According to DFT-PBEsol, the band of the O-H stretch of OH bonded to two Zr (the lower in wavenumber of 2 such; one mode per cell) at the reacting site after the step O-H* + MoO2Cl2 → O-MoO2Cl* + HCl on hydroxylated monoclinic ZrO2(-111) (bridging OH density 4.5 nm⁻²) (A_cell = 1.3 nm²) (remark: not checked against measurements; the product may have lower forms) has an out-of-plane IR intensity per cell of 8.8 km/mol.
At the r2SCAN+rVV10 level, PF5 adsorbed on α-cristobalite SiO2(101) with 4.9 single silanols per nm² (coverage 0.61 per nm², intact) (remark: at best metastable, as a reacted form is lower in r2SCAN+rVV10) shows an E_def,surf of 0.26 eV, an energy cost of distorting the adsorbate from its free geometry to its adsorbed geometry of 0.75 eV, an interaction energy of the strained adsorbate and surface in the distortion/interaction analysis of -1.61 eV, a nonlocal vdW term of the adsorption energy of -0.20 eV, a ΔZPVE upon adsorption of 0.03 eV and a highest harmonic ν̃ of the adsorbate of 905 1/cm.
According to r2SCAN ΔSCF on r2SCAN+rVV10 geometries, a C atom (bonded to H and 2 C, and to Si of the surface) of intact adsorbed MgCp2 on clean (010) face of orthorhombic NiSi (Pnma, shortest axis b) (at a coverage of 0.89/nm²) (remark: its lab check passed, but had no case like this; the thin slab distorts; the surface is metastable, as it has a lower form; partly dissociated, with a bond stretched by over 18%; at best metastable, as a reacted form is lower) has a binding energy of the C 1s photoemission line (zero at the Fermi level, calibrated using one measured line) of 284.37 eV.
At the DFT-r2SCAN level, an O atom (bonded to 3 Ga; 2.37 Å from the defect) at an O vacancy holding two H (charge 0; as two H on metals; the missing O was bonded to 4 Ga; nearest metals Ga at 1.8 Å, Ga at 2.1 Å, Ga at 2.2 Å, Ga at 2.3 Å and Ga at 3.2 Å) in Ga2O3 in the amorphous state (remark: such values missed their lab check; a learned potential made the glass) shows an electric quadrupole coupling constant C_Q of the O-17 nucleus of 4.52 MHz and an asymmetry parameter of the nuclear quadrupole interaction of 0.43.
At the a collision-limit estimate on ωB97M-V//PBE0-D3(BJ) level, the gas-phase reaction Bi(hmds)3 → Bi(hmds)2 + hmds (hmds: bis(trimethylsilyl)amido) (remark: not checked against measurements) shows an upper limit of log10 k∞ (k∞ in s⁻¹) at 200 °C of -1.3, an upper limit of log10 k∞ (k∞ in s⁻¹) at 300 °C of 3.1 and an upper limit of log10 k∞ (k∞ in s⁻¹) at 400 °C of 6.2.
According to r2SCAN+rVV10, the reaction ZrCl* + F* + HCl(g) → ZrCl2* + HF(g) at a top Zr atom (originally bonded to 6 F) on amorphous ZrF4 (1.39 nm² cell) (remark: not checked against measurements; a state may be metastable; one site of one small amorphous model) has a reaction energy for uptake of the ligand of 0.62 eV.
According to r2SCAN+rVV10//rev-vdW-DF2, the cyclic adsorbate cyclo[CH2CH2CH2CH2CH2CH2] on a Mo(111) slab (remark: the same calculation in rev-vdW-DF2 missed its lab check on binding energies) has a ΔG_ads (harmonic approximation, 200 °C, 10 Pa) of 0.33 eV, a ΔG_ads (harmonic approximation, 300 °C, 10 Pa) of 0.55 eV and a ΔG_ads (harmonic approximation, 400 °C, 10 Pa) of 0.77 eV.
At the r2SCAN+rVV10 level, the reaction OH* + AcOH → OAc* + H2O (AcOH = acetic acid) on OH-terminated amorphous Al2O3 (7.2 OH nm⁻²) (slab cell with a surface area of 1.11 nm²) (remark: not checked against measurements; one patch of a glass that a learned potential made; the slab has a lower form) shows an E(adsorbed products) − E(separated reactants) of -1.02 eV.